DFT results

Q: What does PET-OMat-S (machine-learned potential) give for cubic yttrium hexaboride (Pm-3m, No. 221)?
A: The minimum optical phonon frequency ω_min at the Γ point (imaginary modes negative) is 119.4 1/cm.

Q: What does r2SCAN give for AlNbO4 (Pnc2)?
A: The minimum optical phonon frequency ω_min at the Γ point (imaginary modes negative) is 147.8 1/cm, the mean high-frequency relative permittivity is 4.678 and the direction-averaged n(0) is 2.163.

Q: What does MACE-MPA-0 (machine-learned potential) give for HfTiOS (P-3m1)?
A: The minimum optical phonon frequency ω_min at the Γ point (imaginary modes negative) is 61.43 1/cm.

Task: estimate the HSE06 result for tetragonal MoBa2O4 (I4/mmm, No. 139).
Answer: minimum optical phonon frequency ω_min at the Γ point (imaginary modes negative) 93.02 1/cm

Q: What does PET-OMat-S (machine-learned potential) give for orthorhombic HfSc2N (Immm, No. 71) (ε_biax = +2.4% in the (001) plane, all other strains zero)?
A: The minimum optical phonon frequency ω_min at the Γ point (imaginary modes negative) is 139.9 1/cm.

Task: estimate the PBEsol result for tetragonal In6Ir (P4/mmm, No. 123) (ε_biax = +3% in the (110) plane, all other strains zero).
Answer: minimum optical phonon frequency ω_min at the Γ point (imaginary modes negative) 18.14 1/cm

Q: What does PBEsol give for NbPt2 (Immm) (+1.6% biaxial strain in the (001) plane)?
A: The minimum optical phonon frequency ω_min at the Γ point (imaginary modes negative) is 99.08 1/cm.

Q: What does PET-OMat-S (machine-learned potential) give for tetragonal IrSrGe3 (I4mm, No. 107)?
A: The minimum optical phonon frequency ω_min at the Γ point (imaginary modes negative) is 88.59 1/cm.

Task: estimate the PBEsol result for tetragonal Zn2NbZr3 (P4/mmm, No. 123).
Answer: minimum optical phonon frequency ω_min at the Γ point (imaginary modes negative) 93.38 1/cm, ρ_ab (phonon-limited, 300 K) 32.81 micro-ohm cm, c-axis resistivity due to electron-phonon scattering at 300 K 80.99 micro-ohm cm, electron-phonon coupling strength λ 0.703 and electronic mean free path at T = 300 K 2.807 nm

Task: estimate the r2SCAN result for monoclinic Sc6As2PSe3 (C2/m, No. 12).
Answer: minimum optical phonon frequency ω_min at the Γ point (imaginary modes negative) 98.67 1/cm

Task: estimate the PET-MAD-S 1.6 (machine-learned potential) result for monoclinic In3BSbPAs2 (Cm, No. 8).
Answer: minimum optical phonon frequency ω_min at the Γ point (imaginary modes negative) 38.14 1/cm

Task: estimate the PBEsol result for Cd2Hg2ZnSe5 (Cm).
Answer: minimum optical phonon frequency ω_min at the Γ point (imaginary modes negative) 22.70 1/cm

Task: estimate the r2SCAN result for monoclinic Sr6AsN (C2/m, No. 12) (under uniaxial strain of -3% in the [100] direction, other dimensions fixed).
Answer: minimum optical phonon frequency ω_min at the Γ point (imaginary modes negative) 52.07 1/cm

Q: What does PET-OMat-S+D3(BJ) (machine-learned potential) give for GeBiTe2Se (C2) (+1% biaxial strain in the (001) plane, other dimensions held)?
A: The minimum optical phonon frequency ω_min at the Γ point (imaginary modes negative) is 19.80 1/cm.

Q: What does r2SCAN give for tetragonal ZnAlCu2Mg8 (P422, No. 89) (uniaxial strain ε = -0.5% along [001])?
A: The minimum optical phonon frequency ω_min at the Γ point (imaginary modes negative) is 102.2 1/cm.

Q: What does PBEsol give for hexagonal Zn4RhIrSi2 (P-6m2, No. 187)?
A: The minimum optical phonon frequency ω_min at the Γ point (imaginary modes negative) is 75.97 1/cm, the ρ_ab (phonon-limited, 300 K) is 9.572 micro-ohm cm, the c-axis resistivity due to electron-phonon scattering at 300 K is 63.24 micro-ohm cm, the electron-phonon coupling strength λ is 0.344 and the electronic mean free path at T = 300 K is 12.83 nm.

Q: What does PBEsol give for tetragonal Ga2ZnMgSr (I-4m2, No. 119)?
A: The minimum optical phonon frequency ω_min at the Γ point (imaginary modes negative) is 89.53 1/cm, the ρ_ab (phonon-limited, 300 K) is 16.39 micro-ohm cm, the c-axis resistivity due to electron-phonon scattering at 300 K is 9.993 micro-ohm cm, the electron-phonon coupling strength λ is 0.357 and the electronic mean free path at T = 300 K is 10.51 nm.

Q: What does PET-MAD-S 1.6 (machine-learned potential) give for orthorhombic Ga2Cu3Y (Cmmm, No. 65)?
A: The minimum optical phonon frequency ω_min at the Γ point (imaginary modes negative) is 73.69 1/cm.

Task: estimate the PBEsol result for tetragonal AlInZnTe4 (I-4, No. 82).
Answer: minimum optical phonon frequency ω_min at the Γ point (imaginary modes negative) 54.01 1/cm

Task: estimate the PET-OMat-S (machine-learned potential) result for tetragonal Ta7Ti (P4/mmm, No. 123).
Answer: minimum optical phonon frequency ω_min at the Γ point (imaginary modes negative) 66.29 1/cm

Q: What does optB88-vdW give for hexagonal TiWS2Se2 (P-6m2, No. 187) (lattice fixed to that of WNbS2Se2)?
A: The minimum optical phonon frequency ω_min at the Γ point (imaginary modes negative) is 19.47 1/cm.

Task: estimate the r2SCAN result for monoclinic LuAcNa2S4 (P2/m, No. 10) (lattice fixed to that of Na2AcLuSe4).
Answer: minimum optical phonon frequency ω_min at the Γ point (imaginary modes negative) 21.77 1/cm

Q: What does PET-OMat-S (machine-learned potential) give for tetragonal Sn2NiFeNb2 (I-42d, No. 122)?
A: The minimum optical phonon frequency ω_min at the Γ point (imaginary modes negative) is 89.77 1/cm.

Task: estimate the r2SCAN result for CdSnSSe (P-6m2) (on the lattice of CdPbSSe).
Answer: minimum optical phonon frequency ω_min at the Γ point (imaginary modes negative) -34.87 1/cm

Task: estimate the MACE-MPA-0 (machine-learned potential) result for Sr4ZnCdBi4 (Cm) (+1.2% biaxial strain in the (001) plane).
Answer: minimum optical phonon frequency ω_min at the Γ point (imaginary modes negative) 37.98 1/cm

Q: What does HSE06 give for tetragonal InB3P2Sb2 (P-4m2, No. 115)?
A: The minimum optical phonon frequency ω_min at the Γ point (imaginary modes negative) is 77.98 1/cm.

Task: estimate the MACE-MPA-0 (machine-learned potential) result for rhombohedral Cr3N2 (R-3m, No. 166) (uniaxial strain ε = -1.6% along [1-100]).
Answer: minimum optical phonon frequency ω_min at the Γ point (imaginary modes negative) 142.0 1/cm

Task: estimate the r²SCAN+D3(BJ) result for trigonal PbHfSe3Te (P3m1, No. 156).
Answer: minimum optical phonon frequency ω_min at the Γ point (imaginary modes negative) 17.46 1/cm

Q: What does PBEsol give for trigonal Al3N2P (P3m1, No. 156)?
A: The minimum optical phonon frequency ω_min at the Γ point (imaginary modes negative) is 66.48 1/cm.

Task: estimate the PBEsol result for Ga3AlBP5 (Imm2).
Answer: minimum optical phonon frequency ω_min at the Γ point (imaginary modes negative) 78.44 1/cm

Q: What does HSE06 give for Ba4La2AlInO2 (I4/mmm)?
A: The minimum optical phonon frequency ω_min at the Γ point (imaginary modes negative) is -101.3 1/cm.

Q: What does PBEsol give for tetragonal Cu2NiNb (P4mm, No. 99) (lattice fixed to that of MoNiCu2)?
A: The minimum optical phonon frequency ω_min at the Γ point (imaginary modes negative) is 142.8 1/cm.